{"compound": "BaMg₃(CO₃)₄", "space_group": "No. 155", "method": "r2SCAN meta-GGA", "longitudinal piezoelectric e constant maximised over direction [C/m2]": 0.37, "max. longitudinal piezo coefficient d [pC/N]": 4.8, "highest shear-mode piezoelectric charge coefficient [pC/N]": 11.4, "unsigned hydrostatic piezo coefficient d_h [pC/N]": 0.0, "highest longitudinal piezoelectric coefficient g [mV m/N]": 63.3, "highest thickness coupling coefficient k_t² [%]": 1.0}
{"compound": "AgMgGaSe₃", "space_group": "No. 8", "method": "r2SCAN+rVV10 and r2SCAN", "longitudinal piezoelectric e constant maximised over direction [C/m2]": 0.23, "max. longitudinal piezo coefficient d [pC/N]": 5.0, "highest shear-mode piezoelectric charge coefficient [pC/N]": 13.4, "unsigned hydrostatic piezo coefficient d_h [pC/N]": 0.5, "highest longitudinal piezoelectric coefficient g [mV m/N]": 65.8, "highest thickness coupling coefficient k_t² [%]": 0.8}
{"compound": "RbAlSiO₄", "space_group": "No. 33", "method": "r2SCAN meta-GGA", "longitudinal piezoelectric e constant maximised over direction [C/m2]": 0.35, "max. longitudinal piezo coefficient d [pC/N]": 4.7, "highest shear-mode piezoelectric charge coefficient [pC/N]": 11.0, "unsigned hydrostatic piezo coefficient d_h [pC/N]": 1.0, "highest longitudinal piezoelectric coefficient g [mV m/N]": 75.5, "highest thickness coupling coefficient k_t² [%]": 1.6}
{"compound": "gallium tantalate (GaTaO₄)", "space_group": "No. 109", "method": "r2SCAN meta-GGA", "longitudinal piezoelectric e constant maximised over direction [C/m2]": 0.91, "max. longitudinal piezo coefficient d [pC/N]": 2.3, "highest shear-mode piezoelectric charge coefficient [pC/N]": 3.7, "unsigned hydrostatic piezo coefficient d_h [pC/N]": 1.7, "highest longitudinal piezoelectric coefficient g [mV m/N]": 10.7, "highest thickness coupling coefficient k_t² [%]": 0.9}